{"compound": "an isolated pair of neutral Mg and Ir atoms", "system": "lowest electronic state found, the interaction energy over the bare nuclei's repulsion", "method": "scalar-relativistic r2SCAN", "remark": "not checked against measurements; lacks spin-orbit coupling, which matters here", "screening function φ(1.5 Å)": 0.00126, "screening function φ(1.6 Å)": 0.000821, "screening function φ(1.8 Å)": 0.000218, "screening function φ(2 Å)": -8.96e-05, "screening function φ(2.2 Å)": -0.000239}
{"compound": "an isolated pair of neutral Rb and Sn atoms", "system": "lowest electronic state found, the interaction energy over the bare nuclei's repulsion", "method": "scalar-relativistic r2SCAN", "remark": "not checked against measurements", "screening function φ(0.3 Å)": 0.123, "screening function φ(0.35 Å)": 0.0980, "screening function φ(0.4 Å)": 0.0784, "screening function φ(0.45 Å)": 0.0623, "screening function φ(0.5 Å)": 0.0506, "screening function φ(0.6 Å)": 0.0349}
{"compound": "an isolated pair of neutral Ne and Ca atoms", "system": "lowest electronic state found, the interaction energy over the bare nuclei's repulsion", "method": "scalar-relativistic r2SCAN", "remark": "not checked against measurements", "screening function φ(1.5 Å)": 0.00348, "screening function φ(1.6 Å)": 0.00241, "screening function φ(1.8 Å)": 0.00115, "screening function φ(2 Å)": 0.000591, "screening function φ(2.2 Å)": 0.000350, "screening function φ(2.4 Å)": 0.000244}
{"compound": "isolated B⁰–Ga⁰ atom pair", "system": "lowest electronic state found, the interaction energy over the bare nuclei's repulsion", "method": "scalar-relativistic r2SCAN", "remark": "not checked against measurements", "screening function φ(0.1 Å)": 0.486, "screening function φ(0.125 Å)": 0.422, "screening function φ(0.15 Å)": 0.366, "screening function φ(0.2 Å)": 0.277, "screening function φ(0.25 Å)": 0.214, "screening function φ(0.3 Å)": 0.170}
{"compound": "an isolated pair of neutral Ag and I atoms", "system": "lowest electronic state found, the interaction energy over the bare nuclei's repulsion", "method": "scalar-relativistic r2SCAN", "remark": "not checked against measurements", "screening function φ(1.4 Å)": 0.00179, "screening function φ(1.5 Å)": 0.00121, "screening function φ(1.6 Å)": 0.000802, "screening function φ(1.8 Å)": 0.000293, "screening function φ(2 Å)": 2.64e-05, "screening function φ(2.2 Å)": -0.000109}
{"compound": "isolated Na⁰–W⁰ atom pair", "system": "lowest electronic state found, the interaction energy over the bare nuclei's repulsion", "method": "scalar-relativistic r2SCAN", "remark": "not checked against measurements; lacks spin-orbit coupling, which matters here", "screening function φ(1.5 Å)": 0.00169, "screening function φ(1.6 Å)": 0.00125, "screening function φ(1.8 Å)": 0.000663, "screening function φ(2 Å)": 0.000315, "screening function φ(2.2 Å)": 9.19e-05, "screening function φ(2.4 Å)": -5.28e-05}
{"compound": "isolated Tc⁰–Cs⁰ atom pair", "system": "lowest electronic state found, the interaction energy over the bare nuclei's repulsion", "method": "scalar-relativistic r2SCAN", "remark": "not checked against measurements; r2SCAN's free Tc atom has a configuration that isn't the lowest in CCSD(T)", "screening function φ(1.8 Å)": 0.000454, "screening function φ(2 Å)": 0.000178, "screening function φ(2.2 Å)": 6.82e-05, "screening function φ(2.4 Å)": -1.51e-07, "screening function φ(2.6 Å)": -2.39e-05}
{"compound": "isolated Na⁰–Si⁰ atom pair", "system": "lowest electronic state found, the interaction energy over the bare nuclei's repulsion", "method": "scalar-relativistic r2SCAN", "remark": "not checked against measurements", "screening function φ(0.35 Å)": 0.162, "screening function φ(0.4 Å)": 0.133, "screening function φ(0.45 Å)": 0.113, "screening function φ(0.5 Å)": 0.0984, "screening function φ(0.6 Å)": 0.0740, "screening function φ(0.7 Å)": 0.0502}
{"compound": "an isolated pair of neutral Xe and Cs atoms", "system": "lowest electronic state found, the interaction energy over the bare nuclei's repulsion", "method": "scalar-relativistic r2SCAN", "remark": "not checked against measurements", "screening function φ(1.4 Å)": 0.00312, "screening function φ(1.5 Å)": 0.00249, "screening function φ(1.6 Å)": 0.00200, "screening function φ(1.8 Å)": 0.00127, "screening function φ(2 Å)": 0.000793, "screening function φ(2.2 Å)": 0.000491}
{"compound": "isolated Cl⁰–Ir⁰ atom pair", "system": "lowest electronic state found, the interaction energy over the bare nuclei's repulsion", "method": "scalar-relativistic r2SCAN", "remark": "not checked against measurements; lacks spin-orbit coupling, which matters here", "screening function φ(1.6 Å)": 0.000261, "screening function φ(1.8 Å)": -0.000179, "screening function φ(2 Å)": -0.000361}
{"compound": "isolated Cr⁰–Pd⁰ atom pair", "system": "lowest electronic state found, the interaction energy over the bare nuclei's repulsion", "method": "scalar-relativistic r2SCAN", "remark": "not checked against measurements", "screening function φ(1.2 Å)": 0.00328, "screening function φ(1.3 Å)": 0.00218, "screening function φ(1.4 Å)": 0.00144, "screening function φ(1.5 Å)": 0.000902, "screening function φ(1.6 Å)": 0.000510, "screening function φ(1.8 Å)": 5.96e-05}
{"compound": "isolated Nb⁰–Ag⁰ atom pair", "system": "lowest electronic state found, the interaction energy over the bare nuclei's repulsion", "method": "scalar-relativistic r2SCAN", "remark": "not checked against measurements", "screening function φ(1.3 Å)": 0.00248, "screening function φ(1.4 Å)": 0.00174, "screening function φ(1.5 Å)": 0.00120, "screening function φ(1.6 Å)": 0.000823, "screening function φ(1.8 Å)": 0.000352, "screening function φ(2 Å)": 0.000101}
{"compound": "an isolated pair of neutral Cs and Pt atoms", "system": "lowest electronic state found, the interaction energy over the bare nuclei's repulsion", "method": "scalar-relativistic r2SCAN", "remark": "not checked against measurements", "screening function φ(0.9 Å)": 0.00799, "screening function φ(1 Å)": 0.00557, "screening function φ(1.1 Å)": 0.00385}
{"compound": "isolated Pd⁰–Cd⁰ atom pair", "system": "lowest electronic state found, the interaction energy over the bare nuclei's repulsion", "method": "scalar-relativistic r2SCAN", "remark": "not checked against measurements", "screening function φ(1.4 Å)": 0.00192, "screening function φ(1.5 Å)": 0.00131, "screening function φ(1.6 Å)": 0.000866, "screening function φ(1.8 Å)": 0.000331, "screening function φ(2 Å)": 7.19e-05, "screening function φ(2.2 Å)": -4.48e-05}
{"compound": "isolated Ti⁰–Kr⁰ atom pair", "system": "lowest electronic state found, the interaction energy over the bare nuclei's repulsion", "method": "scalar-relativistic r2SCAN", "remark": "not checked against measurements; r2SCAN's free Ti atom has a configuration that isn't the lowest in CCSD(T)", "screening function φ(0.9 Å)": 0.0158, "screening function φ(1 Å)": 0.0114, "screening function φ(1.1 Å)": 0.00840, "screening function φ(1.2 Å)": 0.00627, "screening function φ(1.3 Å)": 0.00465, "screening function φ(1.4 Å)": 0.00347}
{"compound": "an isolated pair of neutral Be and Ar atoms", "system": "lowest electronic state found, the interaction energy over the bare nuclei's repulsion", "method": "scalar-relativistic r2SCAN", "remark": "not checked against measurements", "screening function φ(0.07 Å)": 0.630, "screening function φ(0.1 Å)": 0.535, "screening function φ(0.125 Å)": 0.472, "screening function φ(0.15 Å)": 0.421, "screening function φ(0.2 Å)": 0.344, "screening function φ(0.25 Å)": 0.285}
{"compound": "isolated Fe⁰–Os⁰ atom pair", "system": "lowest electronic state found, the interaction energy over the bare nuclei's repulsion", "method": "scalar-relativistic r2SCAN", "remark": "not checked against measurements; lacks spin-orbit coupling, which matters here", "screening function φ(1 Å)": 0.00463, "screening function φ(1.1 Å)": 0.00297, "screening function φ(1.2 Å)": 0.00185, "screening function φ(1.3 Å)": 0.00110, "screening function φ(1.4 Å)": 0.000623, "screening function φ(1.5 Å)": 0.000321}
{"compound": "an isolated pair of neutral Tc and Hg atoms", "system": "lowest electronic state found, the interaction energy over the bare nuclei's repulsion", "method": "scalar-relativistic r2SCAN", "remark": "not checked against measurements", "screening function φ(0.9 Å)": 0.00803, "screening function φ(1 Å)": 0.00553}
{"compound": "an isolated pair of neutral Ne and Se atoms", "system": "lowest electronic state found, the interaction energy over the bare nuclei's repulsion", "method": "scalar-relativistic r2SCAN", "remark": "not checked against measurements", "screening function φ(2.8 Å)": 3.47e-05, "screening function φ(3 Å)": 1.12e-05}
{"compound": "an isolated pair of neutral Be and Br atoms", "system": "lowest electronic state found, the interaction energy over the bare nuclei's repulsion", "method": "scalar-relativistic r2SCAN", "remark": "not checked against measurements", "screening function φ(0.8 Å)": 0.0305, "screening function φ(0.9 Å)": 0.0226, "screening function φ(1 Å)": 0.0163, "screening function φ(1.1 Å)": 0.0111, "screening function φ(1.2 Å)": 0.00693, "screening function φ(1.3 Å)": 0.00372}
{"compound": "an isolated pair of neutral Br and In atoms", "system": "lowest electronic state found, the interaction energy over the bare nuclei's repulsion", "method": "scalar-relativistic r2SCAN", "remark": "not checked against measurements", "screening function φ(0.7 Å)": 0.0241, "screening function φ(0.8 Å)": 0.0168, "screening function φ(0.9 Å)": 0.0116, "screening function φ(1 Å)": 0.00797, "screening function φ(1.1 Å)": 0.00557, "screening function φ(1.2 Å)": 0.00394}
{"compound": "isolated B⁰–Pb⁰ atom pair", "system": "lowest electronic state found, the interaction energy over the bare nuclei's repulsion", "method": "scalar-relativistic r2SCAN", "remark": "not checked against measurements; lacks spin-orbit coupling, which matters here", "screening function φ(0.8 Å)": 0.0193, "screening function φ(0.9 Å)": 0.0135, "screening function φ(1 Å)": 0.00958, "screening function φ(1.1 Å)": 0.00679, "screening function φ(1.2 Å)": 0.00474, "screening function φ(1.3 Å)": 0.00322}
{"compound": "isolated H⁰–Sn⁰ atom pair", "system": "lowest electronic state found, the interaction energy over the bare nuclei's repulsion", "method": "scalar-relativistic r2SCAN", "remark": "not checked against measurements", "screening function φ(0.05 Å)": 0.649, "screening function φ(0.07 Å)": 0.568, "screening function φ(0.1 Å)": 0.471, "screening function φ(0.125 Å)": 0.407, "screening function φ(0.15 Å)": 0.356, "screening function φ(0.2 Å)": 0.282}
{"compound": "isolated Mn⁰–Tc⁰ atom pair", "system": "lowest electronic state found, the interaction energy over the bare nuclei's repulsion", "method": "scalar-relativistic r2SCAN", "remark": "not checked against measurements; r2SCAN's free Tc atom has a configuration that isn't the lowest in CCSD(T)", "screening function φ(1.5 Å)": 0.000338, "screening function φ(1.6 Å)": 0.000115, "screening function φ(1.8 Å)": -3.15e-05, "screening function φ(2 Å)": -0.000145}